## InGaZnO4 in the amorphous state, O atom (neighbours Zn at 1.96 Å (which has 3 O), In at 2.02 Å (5 O), In at 2.18 Å (6 O); 3.08 Å from the defect) at an O vacancy holding one H (charge +1; as H on metal; the missing O was bonded to 1 In and 3 Zn; nearest metals Zn at 1.9 Å, Zn at 2.0 Å, In at 2.0 Å, Zn at 2.8 Å and Zn at 3.3 Å)
DFT (r2SCAN) results
remark: such values missed their lab check; a learned potential made the glass; includes a lasting rearrangement of the glass
quadrupole coupling C_Q of ¹⁷O: 3.36 MHz
field-gradient asymmetry η: 0.75